First-principles data

crystal; system; theory; remark; lower limit of log10 of the uptake rate on TiN(100) over that on Si3N4 at 150 °C; lower limit of log10 of the uptake rate on TiN(100) over that on Si3N4 at 250 °C; lower limit of log10 of the uptake rate on TiN(100) over that on Si3N4 at 350 °C; log10(r_TiN(100)/r_Si3N4) upper bound (150 °C); log10(r_TiN(100)/r_Si3N4) upper bound (250 °C); log10(r_TiN(100)/r_Si3N4) upper bound (350 °C)
clean TiN(100) slab versus an a-Si3N4 slab with mixed termination (4.3 NH2 + 4.3 NH per nm²); "initial uptake of bis(cyclopentadienyl)ruthenium after the inhibitor trimethoxy(propyl)silane (100 Pa; a full layer wherever it stays), precursor partial pressure 10 Pa"; transition-state theory on rev-vdW-DF2//r2SCAN+rVV10 (no better than guessing on published processes); "this method missed its lab check on sticking probabilities; first steps on ideal surfaces, not a film's selectivity; one patch of a glass that a learned potential made; the limits are for a further step that takes 1 s or no time; the slab has a lower form; this approach missed its lab check on selectivity"; 11.9; 9.8; 8.4; 16.9; 13.9; 11.8